| formula | symmetry | case | functional | remark | result | observed |
|---|---|---|---|---|---|---|
| wurtzite zinc selenide | P6$_{3}$mc | absolute temperature 300 K | r2SCAN | - | lattice thermal conductivity 17 W m-1 K-1; κ$_{lat}$ without phonon-isotope scattering 18 W m-1 K-1; lattice thermal conductivity at a grain size of 100 nm 7.7 W m-1 K-1; thermal diffusivity due to phonons 9.8 mm²/s; C$_{V}$/V 1.73 MJ/(m³ K); mode-heat-capacity-weighted average anharmonic linewidth as a percentage of frequency 0.91 | ZnSe (F-43m): thermal conductivity 18 W/(m K) (300 K, CVD material) |
| Mg3N2 | P63/mmc | at 300 K | r2SCAN | - | lattice thermal conductivity 12 W m-1 K-1; κ$_{lat}$ without phonon-isotope scattering 12 W m-1 K-1; lattice thermal conductivity at a grain size of 100 nm 8.2 W m-1 K-1; thermal diffusivity due to phonons 4.7 mm²/s; C$_{V}$/V 2.47 MJ/(m³ K); mode-heat-capacity-weighted average anharmonic linewidth as a percentage of frequency 2.4 | - |
| Gd$_{3}$InO$_{6}$ | Cmc2$_{1}$ | absolute temperature 300 K | r2SCAN | - | κ$_{ph}$ ∥ a 3.5 W m-1 K-1; κ$_{ph}$ ∥ b 3.8 W m-1 K-1; κ$_{ph}$ ∥ c 5.2 W m-1 K-1 | - |
| AgScHfS4 | Imma | at 600 K | r2SCAN | - | κ$_{ph}$ ∥ a 1.5 W m-1 K-1; κ$_{ph}$ ∥ b 1.4 W m-1 K-1; κ$_{ph}$ ∥ c 1.2 W m-1 K-1 | - |
| bismuth niobate | C2/c | absolute temperature 300 K | r2SCAN | - | κ$_{ph}$ ∥ a 1.8 W m-1 K-1; κ$_{ph}$ ∥ b 1.5 W m-1 K-1; κ$_{ph}$ ∥ c 1.9 W m-1 K-1 | - |
| double perovskite Ca$_{2}$LuNbO$_{6}$ | - | absolute temperature 600 K | r2SCAN | - | κ$_{ph}$ ∥ a 1.8 W m-1 K-1; κ$_{ph}$ ∥ b 1.8 W m-1 K-1; κ$_{ph}$ ∥ c 1.9 W m-1 K-1 | - |
| Cs$_{3}$Se$_{6}$Sr$_{2}$U | C2/m | absolute temperature 600 K | r2SCAN+rVV10 | - | lattice thermal conductivity 0.69 W m-1 K-1; κ$_{lat}$ without phonon-isotope scattering 0.70 W m-1 K-1; lattice thermal conductivity at a grain size of 100 nm 0.59 W m-1 K-1; thermal diffusivity due to phonons 0.59 mm²/s; C$_{V}$/V 1.18 MJ/(m³ K); mode-heat-capacity-weighted average anharmonic linewidth as a percentage of frequency 4.1 | - |
| B$_{7}$Co$_{3}$IO$_{13}$ | R3c | absolute temperature 600 K | r2SCAN+U | - | lattice thermal conductivity 3.7 W m-1 K-1; κ$_{lat}$ without phonon-isotope scattering 3.7 W m-1 K-1; lattice thermal conductivity at a grain size of 100 nm 3.0 W m-1 K-1; thermal diffusivity due to phonons 1.0 mm²/s; C$_{V}$/V 3.59 MJ/(m³ K); mode-heat-capacity-weighted average anharmonic linewidth as a percentage of frequency 2.1 | - |
| CaGe$_{2}$NiO$_{6}$ | C2/c | absolute temperature 300 K | r2SCAN+U | - | lattice thermal conductivity 5.8 W m-1 K-1; κ$_{lat}$ without phonon-isotope scattering 5.8 W m-1 K-1; lattice thermal conductivity at a grain size of 100 nm 4.2 W m-1 K-1; thermal diffusivity due to phonons 2.2 mm²/s; C$_{V}$/V 2.62 MJ/(m³ K); mode-heat-capacity-weighted average anharmonic linewidth as a percentage of frequency 1.8 | - |
| Zn(OH)F | Pnma | at 300 K | r2SCAN | - | κ$_{ph}$ ∥ a 3.7 W m-1 K-1; κ$_{ph}$ ∥ b 5.4 W m-1 K-1; κ$_{ph}$ ∥ c 3.1 W m-1 K-1 | - |
| Ag$_{3}$Bi$_{3}$MnSe$_{8}$ | R$\bar{3}$m | absolute temperature 300 K | r2SCAN+rVV10 | metallic, and in good metals electrons carry most of the heat; the lattice part leaves out scattering by electrons, so may be too high | lattice thermal conductivity 0.87 W m-1 K-1; κ$_{lat}$ without phonon-isotope scattering 0.88 W m-1 K-1; lattice thermal conductivity at a grain size of 100 nm 0.80 W m-1 K-1; thermal diffusivity due to phonons 0.54 mm²/s; C$_{V}$/V 1.63 MJ/(m³ K); mode-heat-capacity-weighted average anharmonic linewidth as a percentage of frequency 7.9 | - |
| Sr3Se2S | P-3m1 | at 600 K | r2SCAN+rVV10 | - | κ$_{ph}$ ∥ a 4.0 W m-1 K-1; κ$_{ph}$ ∥ b 4.0 W m-1 K-1; κ$_{ph}$ ∥ c 3.9 W m-1 K-1 | - |
| Bi$_{6}$CaO$_{20}$P$_{4}$ | P$\bar{1}$ | absolute temperature 300 K | r2SCAN | - | κ$_{ph}$ ∥ a 1.2 W m-1 K-1; κ$_{ph}$ ∥ b 1.1 W m-1 K-1; κ$_{ph}$ ∥ c 1.1 W m-1 K-1 | - |
| Be2SeS | P-4m2 | at 600 K | r2SCAN | - | κ$_{ph}$ ∥ a 39 W m-1 K-1; κ$_{ph}$ ∥ b 39 W m-1 K-1; κ$_{ph}$ ∥ c 27 W m-1 K-1 | - |
| CoU2O6 | P321 | at 600 K | r2SCAN+U | - | κ$_{ph}$ ∥ a 2.5 W m-1 K-1; κ$_{ph}$ ∥ b 2.5 W m-1 K-1; κ$_{ph}$ ∥ c 3.3 W m-1 K-1 | - |
| CdCo$_{2}$F$_{8}$Zn | Cmmm | absolute temperature 300 K | r2SCAN+U | - | κ$_{ph}$ ∥ a 3.5 W m-1 K-1; κ$_{ph}$ ∥ b 3.7 W m-1 K-1; κ$_{ph}$ ∥ c 5.2 W m-1 K-1 | - |